Compound  Space group  System  experiment  Functional  Remark  Result
Pb$_3$ZrHf$_2$O$_9$  Cmmm  -  -  LAK  doubtful  orientationally averaged effective hole mass (harmonic average) 1.633 mₑ
ZrCl4  P2/c  -3% uniaxial strain along [100], other dimensions held  -  PBE+D3(BJ)  doubtful  orientationally averaged effective hole mass (harmonic average) 1.706 mₑ
ScGe2SbTe5  P3m1  +0.75% biaxial strain in the (0001) plane  -  rev-vdW-DF2  -  orientationally averaged effective hole mass (harmonic average) 0.136 mₑ; E(ε) − E(0) 0.766 meV/atom; avg. in-plane stress (+ = tension) 0.594 GPa
GeSiO$_4$  P2$_1$2$_1$2  -  -  PBEsol  doubtful  orientationally averaged effective hole mass (harmonic average) 1.003 mₑ
Zr$_2$SiGeO$_8$  Imm2  -  -  r2SCAN  -  orientationally averaged effective hole mass (harmonic average) 1.750 mₑ
Pb$_2$ZrHfO$_6$  P4mm  -  -  PBEsol  -  orientationally averaged effective hole mass (harmonic average) 0.568 mₑ
ZnSiO$_3$  Ibam  -1% [010] uniaxial strain  -  LDA  -  orientationally averaged effective hole mass (harmonic average) 1.628 mₑ
KPS$_3$  C2/m  -  -  rev-vdW-DF2  -  orientationally averaged effective hole mass (harmonic average) 1.865 mₑ
InGaSeTe  Ima2  -  -  LDA  -  orientationally averaged effective hole mass (harmonic average) 0.304 mₑ
Si2GeO6  C2  -1.5% uniaxial strain along [100]  -  PBE  doubtful  orientationally averaged effective hole mass (harmonic average) 3.640 mₑ
Pb$_2$HfTiO$_6$  Fm-3m  +2.4% [110] uniaxial strain  -  PBEsol  doubtful  orientationally averaged effective hole mass (harmonic average) 0.440 mₑ
CuNbO3  R-3c  -3% uniaxial strain along [11-20]  -  GLLB-SC  doubtful  orientationally averaged effective hole mass (harmonic average) 2.446 mₑ
AlBP$_2$  Pm  -  -  PBE  -  orientationally averaged effective hole mass (harmonic average) 0.364 mₑ
tetragonal Ru$_2$Ge$_3$  -  (001) plane strained biaxially by -0.75%  -  mBJ  -  orientationally averaged effective hole mass (harmonic average) 0.247 mₑ
zinc-blende GaP  F-43m  +2.4% biaxial strain in the (001) plane  unstrained GaP (sphalerite, F-43m): hole mass 0.67 m_e  PBEsol+D3  -  orientationally averaged effective hole mass (harmonic average) 0.169 mₑ
HfGeO4  P-421m  -1.2% biaxial strain in the (001) plane  -  PBEsol  -  orientationally averaged effective hole mass (harmonic average) 1.856 mₑ; E(ε) − E(0) 4.003 meV/atom; avg. in-plane stress (+ = tension) -4.625 GPa
Li2TaNbO6  Pmm2  -  -  PBEsol  doubtful  orientationally averaged effective hole mass (harmonic average) 1.696 mₑ
Sr$_2$ZnN$_2$  I4/mmm  (100) plane strained biaxially by -2%  -  LDA  doubtful  orientationally averaged effective hole mass (harmonic average) 0.696 mₑ
Ta$_3$NbO$_{10}$  Amm2  +1.5% [100] uniaxial strain  -  PBEsol  doubtful  orientationally averaged effective hole mass (harmonic average) 8.083 mₑ
GaAlSb$_2$  P-4m2  -  -  PBE  -  orientationally averaged effective hole mass (harmonic average) 0.067 mₑ
CuMnO$_2$  P-1  -1.5% [001] uniaxial strain  -  PBE  doubtful  orientationally averaged effective hole mass (harmonic average) 3.036 mₑ
Sn$_3$PtS$_6$Se$_2$  Cm  at p = 2 GPa  -  PBE+D3(BJ)  -  orientationally averaged effective hole mass (harmonic average) 0.532 mₑ
Al2SbAs  Pmn21  -  -  PBE  doubtful  orientationally averaged effective hole mass (harmonic average) 0.340 mₑ
cubic double perovskite Ba$_2$ZnWO$_6$  -  -1.2% [110] uniaxial strain  -  WC  doubtful  orientationally averaged effective hole mass (harmonic average) 0.836 mₑ
BiGaO$_3$  P6$_3$/mmc  -  -  LDA  -  orientationally averaged effective hole mass (harmonic average) 1.221 mₑ
Cs$_2$Sn$_2$Cl$_3$I$_3$  P-4m2  -  -  r2SCAN  -  orientationally averaged effective hole mass (harmonic average) 0.045 mₑ
KBiO$_2$  R-3m  at p = 2.5 GPa  -  PBEsol  doubtful  orientationally averaged effective hole mass (harmonic average) 2.039 mₑ
Al$_2$GaAs$_3$  I-4m2  -  -  PBEsol+D3  -  orientationally averaged effective hole mass (harmonic average) 0.186 mₑ
Ba$_3$Ti$_2$SnO$_9$  Cmmm  (001) plane strained biaxially by -2%  -  r2SCAN  doubtful  orientationally averaged effective hole mass (harmonic average) 1.216 mₑ
Ge11Si  Cm  -  -  mBJ  -  orientationally averaged effective hole mass (harmonic average) 0.126 mₑ
CdS  P6$_3$mc  in the unit cell of CdSe  unstrained CdS (wurtzite, P63mc): hole mass 0.8 m_e  LDA  -  orientationally averaged effective hole mass (harmonic average) 0.248 mₑ
LaLuO$_3$  P3m1  -  -  PBE  -  orientationally averaged effective hole mass (harmonic average) 1.186 mₑ